According to SCAN, monteponite (CdO) (at 8 GPa) (remark: doubtful: the gap is so narrow that the bands may be crossed or inverted) has a calculated minimum direct band gap of 1.742 eV. In the lab, CdO (rocksalt, Fm-3m) at ambient pressure shows a smallest direct gap of 2.3 eV (optical band gap).
At the HSE06@PBE level, 2H-SiC (+4.5% equibiaxial strain in (10-10), other strain components zero) shows a calculated minimum direct band gap of 4.837 eV. In the lab, unstrained SiC (3C, F-43m) shows a smallest direct gap of 6.0 eV (298 K).